Within r2SCAN+rVV10//rev-vdW-DF2, an adlayer of C6H6 on Al-terminated Al3Ti(110) (1.87 nm² cell) (remark: not checked against measurements; at best metastable in rev-vdW-DF2; a forced packing, past saturation) is found to have a mean energy of adsorption per adsorbed species at 4.3 nm⁻² (more negative = stronger binding, zero = unbound) of 1.04 eV. an adlayer of NO on Mo/Si-terminated tetragonal MoSi2(110) (1.25 nm² cell) was studied in r2SCAN+rVV10//rev-vdW-DF2 (remark: not checked against measurements; the surface itself rearranges), where its mean energy of adsorption per adsorbed species at 12.0 nm⁻² (more negative = stronger binding, zero = unbound) equals -1.62 eV. Within optB88-vdW//rev-vdW-DF2, an adlayer of tmeda on Si-terminated CoSi2(111) (1.49 nm² cell, tmeda: tetramethylethylenediamine) (remark: not checked against measurements) is found to have a mean energy of adsorption per adsorbed species at 0.7 nm⁻² (more negative = stronger binding, zero = unbound) of -1.77 eV, a mean energy of adsorption per adsorbed species at 1.3 nm⁻² (more negative = stronger binding, zero = unbound) of -1.61 eV and a mean energy of adsorption per adsorbed species at 2.7 nm⁻² (more negative = stronger binding, zero = unbound) of -1.42 eV. Within RPBE//rev-vdW-DF2, the CH3 overlayer on C54 TiSi2(131) (mixed Si/Ti termination, a < b < c) (slab cell with a surface area of 1.11 nm²) (remark: not checked against measurements) is found to have a mean energy of adsorption per adsorbed species at 0.9 nm⁻² (more negative = stronger binding, zero = unbound) of -1.80 eV, a mean energy of adsorption per adsorbed species at 2.7 nm⁻² (more negative = stronger binding, zero = unbound) of -1.77 eV, a mean energy of adsorption per adsorbed species at 5.4 nm⁻² (more negative = stronger binding, zero = unbound) of -1.71 eV, a mean energy of adsorption per adsorbed species at 7.2 nm⁻² (more negative = stronger binding, zero = unbound) of -1.58 eV, a mean energy of adsorption per adsorbed species at 8.1 nm⁻² (more negative = stronger binding, zero = unbound) of -1.49 eV and a mean energy of adsorption per adsorbed species at 9.0 nm⁻² (more negative = stronger binding, zero = unbound) of -1.37 eV. cod/Ir(211) (1.82 nm² cell, cod: 1,5-cyclooctadiene) was studied in rev-vdW-DF2 (remark: not checked against measurements; a forced packing, past saturation), where its mean energy of adsorption per adsorbed species at 3.8 nm⁻² (more negative = stronger binding, zero = unbound) equals -1.48 eV. Within rev-vdW-DF2, Zn/Ru(0001) adlayer system with atomic Zn (slab cell with a surface area of 1.02 nm²) (remark: not checked against measurements) is found to have a mean energy of adsorption per adsorbed species at 1.0 nm⁻² (more negative = stronger binding, zero = unbound) of -1.64 eV and a mean energy of adsorption per adsorbed species at 15.7 nm⁻² (more negative = stronger binding, zero = unbound) of -1.91 eV. Within rev-vdW-DF2, CO(ads) on Rh(211) (slab cell with a surface area of 1.07 nm²) is found to have a mean energy of adsorption per adsorbed species at 0.9 nm⁻² (more negative = stronger binding, zero = unbound) of -2.17 eV, a mean energy of adsorption per adsorbed species at 5.6 nm⁻² (more negative = stronger binding, zero = unbound) of -2.13 eV, a mean energy of adsorption per adsorbed species at 7.5 nm⁻² (more negative = stronger binding, zero = unbound) of -2.08 eV, a mean energy of adsorption per adsorbed species at 9.4 nm⁻² (more negative = stronger binding, zero = unbound) of -2.02 eV, a mean energy of adsorption per adsorbed species at 11.2 nm⁻² (more negative = stronger binding, zero = unbound) of -1.93 eV and a mean energy of adsorption per adsorbed species at 13.1 nm⁻² (more negative = stronger binding, zero = unbound) of -1.76 eV. Within rev-vdW-DF2, CO(ads) on Mo(110) (slab cell with a surface area of 1.12 nm²) is found to have a mean energy of adsorption per adsorbed species at 0.9 nm⁻² (more negative = stronger binding, zero = unbound) of -1.97 eV, a mean energy of adsorption per adsorbed species at 3.6 nm⁻² (more negative = stronger binding, zero = unbound) of -2.05 eV, a mean energy of adsorption per adsorbed species at 5.3 nm⁻² (more negative = stronger binding, zero = unbound) of -1.95 eV, a mean energy of adsorption per adsorbed species at 7.1 nm⁻² (more negative = stronger binding, zero = unbound) of -1.90 eV, a mean energy of adsorption per adsorbed species at 8.9 nm⁻² (more negative = stronger binding, zero = unbound) of -1.84 eV and a mean energy of adsorption per adsorbed species at 10.7 nm⁻² (more negative = stronger binding, zero = unbound) of -1.81 eV. C6H6(ads) on W(110) (slab cell with a surface area of 1.78 nm²) was studied in optB88-vdW//rev-vdW-DF2 (remark: not checked against measurements; at best metastable in rev-vdW-DF2; a forced packing, past saturation), where its mean energy of adsorption per adsorbed species at 3.4 nm⁻² (more negative = stronger binding, zero = unbound) equals -1.36 eV. C2H4 overlayer on RhAl(110) with both Al and Rh exposed (slab cell with a surface area of 1.01 nm²) was studied in RPBE//rev-vdW-DF2 (remark: not checked against measurements; a forced packing, past saturation), where its mean energy of adsorption per adsorbed species at 6.9 nm⁻² (more negative = stronger binding, zero = unbound) equals 0.50 eV and its mean energy of adsorption per adsorbed species at 7.9 nm⁻² (more negative = stronger binding, zero = unbound) equals 0.89 eV. an adlayer of CO on Co/Si-terminated CoSi(100) (1.17 nm² cell) was studied in RPBE//rev-vdW-DF2 (remark: not checked against measurements; a forced packing, past saturation), where its mean energy of adsorption per adsorbed species at 13.7 nm⁻² (more negative = stronger binding, zero = unbound) equals -0.25 eV and its mean energy of adsorption per adsorbed species at 15.4 nm⁻² (more negative = stronger binding, zero = unbound) equals 0.06 eV. the C6H6 adlayer on the Mo/N-terminated β-Mo2N(001) surface (slab cell with a surface area of 1.08 nm²) was studied in RPBE//rev-vdW-DF2 (remark: not checked against measurements; a forced packing, past saturation), where its mean energy of adsorption per adsorbed species at 4.6 nm⁻² (more negative = stronger binding, zero = unbound) equals 1.86 eV. Within optB88-vdW//rev-vdW-DF2, Si-terminated IrSi(011) bearing a NO adlayer (axes b < a < c) (slab cell with a surface area of 1.57 nm²) (remark: not checked against measurements; the surface itself rearranges; lies above a mixture of thinner and denser layers in rev-vdW-DF2) is found to have a mean energy of adsorption per adsorbed species at 8.9 nm⁻² (more negative = stronger binding, zero = unbound) of -1.39 eV and a mean energy of adsorption per adsorbed species at 9.5 nm⁻² (more negative = stronger binding, zero = unbound) of -1.31 eV. Within rev-vdW-DF2, an adlayer of cod on Al/Ir-terminated IrAl(110) (1.02 nm² cell, cod: 1,5-cyclooctadiene) (remark: not checked against measurements; a forced packing, past saturation) is found to have a mean energy of adsorption per adsorbed species at 3.9 nm⁻² (more negative = stronger binding, zero = unbound) of -0.73 eV. Within r2SCAN+rVV10//rev-vdW-DF2, an adlayer of C2H4 on silicon-terminated RhSi (011) of MnP prototype (lattice constants b < a < c) (slab cell with a surface area of 1.58 nm²) (remark: not checked against measurements; a forced packing, past saturation; lies above a mixture of thinner and denser layers in rev-vdW-DF2) is found to have a mean energy of adsorption per adsorbed species at 5.7 nm⁻² (more negative = stronger binding, zero = unbound) of -0.96 eV. Within optB88-vdW//rev-vdW-DF2, an adlayer of chd on Ru/Si-terminated CsCl-type RuSi(110) (1.7 nm² cell, chd: 1,3-cyclohexadiene) (remark: not checked against measurements; at best metastable in rev-vdW-DF2; a forced packing, past saturation) is found to have a mean energy of adsorption per adsorbed species at 4.1 nm⁻² (more negative = stronger binding, zero = unbound) of -0.31 eV. NO(ads) on Ni(111) (slab cell with a surface area of 0.85 nm²) was studied in rev-vdW-DF2 (remark: not checked against measurements; lies above a mixture of thinner and denser layers in rev-vdW-DF2), where its mean energy of adsorption per adsorbed species at 10.6 nm⁻² (more negative = stronger binding, zero = unbound) equals -2.45 eV. Within r2SCAN+rVV10//rev-vdW-DF2, an adsorbate layer of NO on RuAl(100) with Al termination (slab cell with a surface area of 1.07 nm²) (remark: not checked against measurements; the surface itself rearranges; at best metastable in rev-vdW-DF2; may be too high, as it was run without spin) is found to have a mean energy of adsorption per adsorbed species at 9.3 nm⁻² (more negative = stronger binding, zero = unbound) of -2.91 eV. an adsorption layer of C6H6 on the (210) facet of TiSi (silicon termination, cell edges b < c < a) (slab cell with a surface area of 1.95 nm²) was studied in rev-vdW-DF2 (remark: not checked against measurements), where its mean energy of adsorption per adsorbed species at 4.1 nm⁻² (more negative = stronger binding, zero = unbound) equals -0.62 eV. Within RPBE//rev-vdW-DF2, an adlayer of AlCl on Al/Co-terminated CoAl(110) (0.91 nm² cell) (remark: not checked against measurements) is found to have a mean energy of adsorption per adsorbed species at 1.1 nm⁻² (more negative = stronger binding, zero = unbound) of -2.64 eV, a mean energy of adsorption per adsorbed species at 6.6 nm⁻² (more negative = stronger binding, zero = unbound) of -2.55 eV, a mean energy of adsorption per adsorbed species at 7.7 nm⁻² (more negative = stronger binding, zero = unbound) of -2.51 eV, a mean energy of adsorption per adsorbed species at 8.8 nm⁻² (more negative = stronger binding, zero = unbound) of -2.37 eV and a mean energy of adsorption per adsorbed species at 9.9 nm⁻² (more negative = stronger binding, zero = unbound) of -2.08 eV. an adlayer of tmeda on Al/Ni-terminated NiAl(110) (1.64 nm² cell, tmeda: tetramethylethylenediamine) was studied in optB88-vdW//rev-vdW-DF2 (remark: not checked against measurements), where its mean energy of adsorption per adsorbed species at 0.6 nm⁻² (more negative = stronger binding, zero = unbound) equals -1.66 eV, its mean energy of adsorption per adsorbed species at 1.2 nm⁻² (more negative = stronger binding, zero = unbound) equals -1.52 eV, its mean energy of adsorption per adsorbed species at 1.8 nm⁻² (more negative = stronger binding, zero = unbound) equals -1.30 eV and its mean energy of adsorption per adsorbed species at 2.4 nm⁻² (more negative = stronger binding, zero = unbound) equals -1.21 eV. the PF3* adlayer on Ni–Si-terminated NiSi(010) (cell axes b < a < c) (slab cell with a surface area of 1.16 nm²) was studied in optB88-vdW//rev-vdW-DF2 (remark: not checked against measurements; the surface itself rearranges; at best metastable in rev-vdW-DF2; a forced packing, past saturation), where its mean energy of adsorption per adsorbed species at 6.9 nm⁻² (more negative = stronger binding, zero = unbound) equals -0.40 eV. an adlayer of cod on Al-terminated θ-CuAl2(001) (1.46 nm² cell, cod: 1,5-cyclooctadiene) was studied in RPBE//rev-vdW-DF2 (remark: not checked against measurements; lies above a mixture of thinner and denser layers in rev-vdW-DF2), where its mean energy of adsorption per adsorbed species at 1.4 nm⁻² (more negative = stronger binding, zero = unbound) equals -0.20 eV and its mean energy of adsorption per adsorbed species at 2.1 nm⁻² (more negative = stronger binding, zero = unbound) equals -0.15 eV. AlCl(ads) on Co(0001) (slab cell with a surface area of 0.85 nm²) was studied in rev-vdW-DF2 (remark: not checked against measurements; at best metastable in rev-vdW-DF2; a forced packing, past saturation), where its mean energy of adsorption per adsorbed species at 12.9 nm⁻² (more negative = stronger binding, zero = unbound) equals -1.83 eV.